DFT results

According to DFT (r2SCAN), Zn14As2S17 [Cm] has a formation energy per atom of -0.82 eV per atom.

At the r2SCAN+rVV10 level, SrIrH7 [P2_12_12] shows a formation energy per atom of -0.45 eV per atom.

At the DFT (r2SCAN) level, KZr2Te3 [P-6m2] shows a formation energy per atom of -1.09 eV per atom.

At the DFT (r2SCAN) level, Pd2GeTe6 [P-3m1] shows a formation energy per atom of -0.20 eV per atom.

According to DFT (r2SCAN), hcp elemental gallium has a formation energy per atom of 0.16 eV per atom.

According to DFT (PBEsol), NaIrH3 [Pm-3m] has a formation energy per atom of -0.20 eV per atom.

At the DFT (r2SCAN) level, OsBeGe [P3212] shows a formation energy per atom of -0.17 eV per atom.

According to DFT (r2SCAN), Nb22Cd5C22 [I4/mmm] has a formation energy per atom of -0.54 eV per atom.

According to DFT (r2SCAN), Pa3Ru6Ga5 [Immm] has a formation energy per atom of -0.38 eV per atom.

According to rev-vdW-DF2, phosphorus(III) iodide [P31m] has a formation energy per atom of 0.01 eV per atom. In the lab, PI3 (hexagonal, P63) shows a formation enthalpy of -10.9 kcal/mol (298 K).

According to DFT (r2SCAN), potassium closo-hexaborate [Fm-3m] has a formation energy per atom of -0.35 eV per atom.

At the r2SCAN+rVV10 level, tetragonal pentatantalum trisilicide shows a formation energy per atom of -0.68 eV per atom. In experiments on it, the formation enthalpy is -334.7 kJ/mol, or -0.4336 eV/atom (tetragonal, 298 K).

According to r2SCAN+rVV10, RbBi(IO3)4 [Cc] has a formation energy per atom of -0.71 eV per atom.

At the r2SCAN+rVV10 level, (HF)2(CO2) [Cm] shows a formation energy per atom of -1.51 eV per atom.

According to DFT (r2SCAN), CsZrO2F [P4/mmm] has a formation energy per atom of -3.17 eV per atom.

According to DFT (PBEsol), Zr2NH [P3m1] has a formation energy per atom of -1.30 eV per atom.